Na2RhO3 in C2/m (bands: r2scan, kelvin: 600) was studied in r²SCAN+DMFT on the frontier bands at 600 K, paramagnetic, where its paramagnet's lasting local moment along one axis by DMFT on the frontier bands equals 1 μB.
BiCrO4 in I4_1/a (bands: r2scan, kelvin: 600) was studied in r²SCAN+DMFT on the frontier bands at 600 K, paramagnetic, where its paramagnet's lasting local moment along one axis by DMFT on the frontier bands equals 1 μB.